Within GLLB-SC, ordered Zn0.5Hg0.5S in P-4m2 is found to have an electron effective mass m* of 0.12 mₑ.